DFT results

rev-vdW-DF2 predicts that Ti4Ta3NbTe4 [I4mm] has an energy of formation of -0.44 eV/atom. HSE12s predicts that C2Hf4N3Nb(010) [Cm, monoclinic] (6.8 Å film) (remark: doubtful) has a density of states within about 0.2 eV of the Fermi level of 0.235 states/eV per atom. DFT-LDA gives Sb substituting for Si (site 2 of 2) in LuSi2NbO8 [I-4] (1 in 8) (remark: doubtful) a net spin moment of the cell of 0.000 μB and a largest spin moment on one atom of 0.000 μB. PET-MAD-S 1.6+D3(BJ) (machine-learned potential) gives Ag3As2Rb3 [R-3m, rhombohedral] a shear modulus (Hill average) of 9.83 GPa, a Young's modulus (Hill average) of 26.18 GPa, an elastic constant C11 of 40.57 GPa, an elastic constant C12 of 15.57 GPa, an elastic constant C13 of 18.15 GPa and an elastic constant C33 of 49.30 GPa. HSE06 hybrid DFT predicts that SrZn3Ga2 [P6/mmm] has a density of states within about 0.4 eV of the Fermi level of 0.276 states/eV per atom. DD-RSH-CAM gives In3SSe2 [P3m1, trigonal] a computed widest gap near the Fermi level of 1.467 eV and a computed gap between filled and empty levels of 1.467 eV. GGA-PBEsol predicts that cubic cesium silver iron chloride(110) (10.7 Å film) (remark: not the ground state) has a net moment of 0.49 μB/atom. HISS gives Ag2GaY3 [C2/m, monoclinic] a volume of 23.9 Å³/atom. HSE06 hybrid DFT gives CuIn [P4/mmm, tetragonal] a density of states within about 0.4 eV of the Fermi level of 0.275 states/eV per atom. HSE06 hybrid DFT predicts that a Pb_{In} center in GaInS3 [P61, hexagonal] (1 in 6) (remark: doubtful: it includes the strain energy of another functional's geometry) has a substitution energy of 1.75 eV. GGA-PBEsol predicts that AlZr4(001) [I4/m, tetragonal] (4.2 Å film) has a computed band gap of 0.00 eV. HSE06+D3(BJ) predicts that HfS8SnTi2 [P-1, triclinic] has a computed band gap of 0.55 eV. GGA-PBEsol predicts that the (100) surface of LiAg3Cl4 [I-42m] (14.5 Å film) has a surface energy of 0.24 J/m2. r2SCAN meta-GGA gives Fe6Ni5Pd(010) [Cmmm, orthorhombic] (15.9 Å film) a net moment of 1.78 μB/atom. r2SCAN meta-GGA gives a neutral Ag_{Se} center in AgPd2Se4 [Fd-3m, cubic] (56-atom cell, from the pure elements) a defect formation energy of 1.11 eV. SevenNet-l3i5 (machine-learned potential) predicts that a neutral Va_{Zr} center in CaZn6Zr2 [P6/mmm, hexagonal] (27-atom cell, from the pure elements) (remark: doubtful: the cell's symmetry or starting geometry may have kept it from a lower structure) has a defect formation energy of 1.83 eV.